Within PET-OMat-S (machine-learned potential), CdHg2S3 [Cc] is found to have a bulk modulus of 50 GPa.
Hf2ZrNbN4 [P-6m2] was studied in GGA-PBEsol, where its bulk modulus equals 288 GPa.
Within GGA-PBEsol, ordered Ba0.25Ca0.75Se [Cmmm] is found to have a bulk modulus of 48 GPa.
TaRh2Zn [Pmmm] was studied in GGA-PBEsol, where its bulk modulus equals 228 GPa.
Be2Zn [Fd-3m] was studied in N12, where its bulk modulus equals 122 GPa.
Within GGA-PBEsol, ordered LaCo2Sb1.5As0.5 [Amm2] is found to have a bulk modulus of 111 GPa.
Within r2SCAN meta-GGA, ScBi2InO6 [R3] is found to have a bulk modulus of 86 GPa.
Within GGA-PBEsol, AlInAsBi [Pmm2] is found to have a bulk modulus of 49 GPa.
half-Heusler NbIrSn was studied in DFT-LDA, where its bulk modulus equals 199 GPa.
Within GGA-PBEsol, In2GaNAs2 [I-4m2] is found to have a bulk modulus of 78 GPa.
AlVCl6 [R-3] was studied in PET-OMat-S (machine-learned potential), where its bulk modulus equals 33 GPa.
Within PET-MAD-S 1.6 (machine-learned potential), TaNbWC2 [P2/m] is found to have a bulk modulus of 264 GPa.
LaSbO3 [R3m] was studied in GGA-PBEsol, where its bulk modulus equals 51 GPa.
ZnAl3 [Cmmm] was studied in HSE06 hybrid DFT, where its bulk modulus equals 80 GPa.
Ti4TaMo3Al2 [P4mm] was studied in GGA-PBEsol, where its bulk modulus equals 157 GPa.
WCo3Si4 [R3] was studied in GGA-PBEsol, where its bulk modulus equals 216 GPa.
Within MACE-MPA-0 (machine-learned potential), Li2TlBiO4 [I-42m] is found to have a bulk modulus of 51 GPa.
SrN3Cl [P21/m] was studied in N12, where its bulk modulus equals 42 GPa.
NiSnSb [Pmn21] was studied in SevenNet-l3i5 (machine-learned potential) (remark: doubtful: it relaxed to a cell whose proportions differ from the given one's by over 8%), where its bulk modulus equals 84 GPa.
Ga4In2PSb5 [P3m1] was studied in GGA-PBEsol, where its bulk modulus equals 49 GPa.
NiPd2Zn [Fm-3m] was studied in PET-OMat-S (machine-learned potential), where its bulk modulus equals 157 GPa.
Within HSE12s, Ca4Ga6O13 [I-43m] is found to have a bulk modulus of 98 GPa.
CsCl-type cesium iodide (at p = 2 GPa) was studied in DFT-LDA, where its bulk modulus equals 27 GPa. As measured, CsI (cubic, Pm-3m) at ambient pressure has a bulk modulus of 13 GPa (polycrystal, 293 K).
Within GGA-PBEsol, ordered HgSe0.5S0.25Te0.25 [Pm] is found to have a bulk modulus of 49 GPa.
Ca2NiPt3 [R-3m] was studied in GGA-PBEsol, where its bulk modulus equals 141 GPa.
LiBaInSb2 [I-4m2] was studied in GGA-PBEsol, where its bulk modulus equals 38 GPa.
TaZnGa2 [P4/mmm] was studied in GGA-PBEsol, where its bulk modulus equals 139 GPa.
Ca2AsF [Pmmn] was studied in PET-MAD-S 1.6 (machine-learned potential), where its bulk modulus equals 53 GPa.
Within GGA-PBEsol, HfTi2O [Cmmm] is found to have a bulk modulus of 162 GPa.
BeGeSb2 [I-42d] was studied in PET-OMAD-S (machine-learned potential), where its bulk modulus equals 54 GPa.
GeSb2S4 [R-3m] was studied in rVV10, where its bulk modulus equals 42 GPa.
Ti2Zn [P63/mmc] was studied in HSE06 hybrid DFT (remark: doubtful: a missing or small moment may come from starting with too little spin, or none), where its bulk modulus equals 121 GPa.